Calculated properties

Sc3Ru2In3 (space group P-62m, #189), Ga at the In position, 1 in every 9 substituted by PBEsol -> substitution energy -0.13 eV
CaV2O5 (space group P21/m) by BLYP -> computed highest occupied to lowest unoccupied eigenvalue gap 0.647 eV
AuIn2 (space group Fm-3m, #225), Ag at the In position, doped with 12.5% silver by MVS -> average DOS within approximately ±0.4 eV of the Fermi level 0.354 states/eV per atom
Zr4AuIn3 (space group P4/mmm, #123), (110) face, t_film = 8.8 Å by HSE06 (remark: doubtful: it includes the strain energy of another functional's geometry) -> surface energy 1.46 J/m^2
NbW2Se6 (space group Cm) by HSE03 -> average DOS within approximately ±0.4 eV of the Fermi level 0.309 states/eV per atom
BaVF6 (space group R-3, #148), (11-20) face, t_film = 3.7 Å by r²SCAN+SOC -> surface energy 0.30 J/m^2
Al2Cu, thin film exposing the (010) face, approximately 8 Å thick, {110} in cubic notation by LDA -> WF 4.41 eV
Mn3FeAl4 (space group P4/mmm, #123), neutral Mn vacancy (next to 8 Al and 6 Mn), supercell size: 32 atoms by MS-B86bl -> average DOS within approximately ±0.4 eV of the Fermi level 0.606 states/eV per atom, spin polarisation near the Fermi level -33.49 %, total magnetic moment per cell 24.23 μB, maximum local spin moment 2.618 μB
MoPd7 (space group I4/mmm, #139), (100) face, t_film = 5.8 Å by r2SCAN -> mean nearest-neighbour (NN) spacing 2.677 angstrom, slab thickness between the outermost nuclei 4.055 angstrom, smallest interatomic separation 2.607 angstrom
Ta2WCu (space group P4/mmm, #123) by r2SCAN -> average DOS within approximately ±0.2 eV of the Fermi level 0.841 states/eV per atom, average Fermi velocity 3.155 10⁵ m/s
NiTe (nickel monotelluride) (space group R3m, #160), (11-20) face, t_film = 10.3 Å by r2SCAN -> WF 4.76 eV
Ca6AuZn5 (space group C2/m), Mg substituting for Zn (next to 8 Ca), 1 in 15 by PET-MAD-S 1.6 (machine-learned potential) -> substitution energy 0.52 eV
ZrTi2In5 (space group I4/mmm, #139), (100) face, t_film = 8.5 Å by HSE06 (remark: doubtful: it includes the strain energy of another functional's geometry) -> surface energy 1.31 J/m^2
Rh5Pt3 (space group P4/mmm, #123), (110) face, t_film = 5.7 Å by r2SCAN -> mean nearest-neighbour (NN) spacing 2.647 angstrom, slab thickness between the outermost nuclei 3.757 angstrom, smallest interatomic separation 2.610 angstrom
Mg3MoO6 (space group R3, #146), Sb at the Mg position (site 1 of 3), 1 in every 21 substituted by vdW-DF2 (remark: doubtful) -> total magnetic moment per cell 0.263 μB, maximum local spin moment 0.043 μB
SnAs (tin monoarsenide) (space group I4mm, #107) by HSE06 -> average DOS within approximately ±0.2 eV of the Fermi level 0.225 states/eV per atom, average Fermi velocity 15.54 10⁵ m/s